According to HSE, Ga4Co5Mn(110) surface in P4/mmm (4.0 Å film) has a calculated VBM–CBM gap of 0.0 eV.
At the HSE06+D3 level, a freestanding sheet of TiZr2Se6 in P-31m (1 layer) shows a calculated VBM–CBM gap of 0.8 eV.
At the HSE level, In6Y(101) surface in P4/nbm (7.7 Å film) shows a calculated VBM–CBM gap of 0.0 eV.
At the HISS+SOC level, HgNaCsTe2(100) surface in I-4m2 (4.8 Å film) shows a calculated VBM–CBM gap of 2.0 eV.